Simulation summary

ordered Hf₀.₅Ti₀.₅As in R3m by r2SCAN => V/N 18.6 Å³ per atom